{"compound": "trigonal CdZnSrF6", "space_group": "P312", "system": "-1% biaxial strain in the (0001) plane", "method": "r2SCAN", "elastic strain energy [meV/atom]": 0.778, "average in-plane stress (σxx + σyy)/2 (tensile > 0) [GPa]": -0.809}
{"compound": "rhombohedral Zn5Cu", "space_group": "R32", "method": "SevenNet-l3i5 (machine-learned potential)", "remark": "doubtful: it relaxed to a cell whose proportions differ from the given one's by over 8%", "G_Hill [GPa]": 16.14, "modulus of elasticity (Hill average) [GPa]": 45.41, "elastic stiffness c11 [GPa]": 121.7, "elastic stiffness c12 [GPa]": 76.33, "elastic stiffness c13 [GPa]": 73.95, "elastic stiffness c33 [GPa]": 77.31}
{"compound": "monoclinic lutetium orthotantalate (LuTaO4)", "space_group": "C2/m", "method": "PBEsol", "Debye temperature from elastic constants [K]": 330.6}
{"compound": "GeSn6C", "space_group": "P3m1", "method": "BEEF-vdW", "ΔHf [eV per atom]": 0.46}